Computed values

[r2SCAN meta-GGA] near-interfacial V_O defect with one H atom added, a-La2O3 on a-SiO2, a-La2O3 side of interface 1, d = 3.1 Å (remark: one site in one model; a lower electronic state wasn't relaxed; not checked against measurements): E_b(H) referenced to H interstitial 5.5 Å inside a-La2O3, bound > 0, E_F = E_C of a-La2O3 = -0.15 eV